{"formula": "OsIr₇Al₈", "sg": "Pm3̄m", "xc": "r²SCAN", "density [g/cm³]": 13.59, "energy above competing phases [meV/atom]": -5, "cohesive energy [eV/atom]": 6.43, "states at Fermi level [per eV per atom]": 0.10}
{"formula": "Mn₂Ga₂S₅", "sg": "P3̄m1", "xc": "r2SCAN+rVV10", "volume [Å³/atom]": 20}
{"formula": "Cd(OCN)₂", "sg": "P3̄m1", "xc": "r²SCAN", "electronic permittivity": 2.67}
{"formula": "GeSiP2", "sg": "P3m1", "xc": "HSE06", "calculated least direct gap [eV]": 2.34}
{"formula": "Sc₃Be₈P₈", "sg": "P3̄m1", "xc": "r²SCAN", "resistivity at 300 K [μΩ cm]": 33}
{"formula": "Li4AlH3O2", "sg": "R-3m", "case": "start: r²SCAN", "xc": "G0W0 from r2SCAN", "least direct gap by G0W0 from r2SCAN [eV]": 6.25, "excess of the least direct gap over the band gap by G0W0 from r2SCAN [eV]": 0.02}
{"formula": "RbPd₂Se₃", "sg": "P3̄m1", "xc": "r2SCAN+rVV10", "lowest optical vibration at Γ [cm⁻¹]": 47, "highest vibration at Γ, with the longitudinal shift [cm⁻¹]": 254}
{"formula": "K₂Cd₂SnSb", "sg": "P6̄m2", "xc": "r²SCAN", "remark": "the magnetic order is undecided", "magnetic moment [μB/atom]": 0.1}
{"formula": "TbCuTe₂", "sg": "P3m1", "case": "temperature: 300", "xc": "Boltzmann equation in r2SCAN", "mean lattice thermal conductivity in r2SCAN at 300 K [W/(m K)]": 3.42, "lattice thermal conductivity in its worst direction at 300 K by the Boltzmann equation in r2SCAN [W/(m K)]": 2.83, "ratio of the best direction's lattice thermal conductivity to the worst's at 300 K by the Boltzmann equation in r2SCAN": 1.31, "mean width of the phonons, as a share of their frequency, at 300 K by the Boltzmann equation in r2SCAN [%]": 2.1, "share of the lattice thermal conductivity that is tunnelling between modes at 300 K by the Boltzmann equation in r2SCAN [%]": 2}
{"formula": "Na₂SrZnSb₂", "sg": "P2₁/m", "xc": "r²SCAN", "density [g/cm³]": 4.35, "energy above competing phases [meV/atom]": 6, "cohesive energy [eV/atom]": 2.48}
{"formula": "KTe₂O₆", "sg": "C2/m", "xc": "r²SCAN", "electron effective mass [m_e]": 1.22}
{"formula": "AgTiO(BO₃)", "sg": "P6₃", "xc": "r²SCAN", "magnetic moment [μB/atom]": 0.0}
{"formula": "CaIn₂Te₄", "sg": "Cccm", "xc": "r2SCAN+rVV10", "volume [Å³/atom]": 34}
{"formula": "RbPbSb", "sg": "Imm2", "case": "temperature: 600, doping: 20", "xc": "a constant relaxation time in r2SCAN with spin-orbit coupling", "Seebeck coefficient with 10²⁰ electrons per cm³ at 600 K from the bands alone [μV/K]": -297, "Seebeck coefficient with 10²⁰ holes per cm³ at 600 K from the bands alone [μV/K]": 205}
{"formula": "HfMo₂Al", "sg": "Fm3̄m", "xc": "r²SCAN", "formation energy [eV/atom]": 0.1}
{"formula": "RbIn₄", "sg": "I4/mmm", "xc": "r²SCAN", "plasma energy in r2SCAN [eV]": 4.58, "resistivity at 300 K of a square wire 8 nm wide in r2SCAN [μΩ cm]": 38.4, "phonon-limited resistivity at 77 K by Ziman's formula in r2SCAN [μΩ cm]": 5.13, "rise of the phonon-limited resistivity with temperature at 300 K in r2SCAN [% per K]": 0.34, "Drude lifetime of the electrons at 300 K [fs]": 10.1, "ratio of the highest to the lowest resistivity by direction in r2SCAN": 3.53}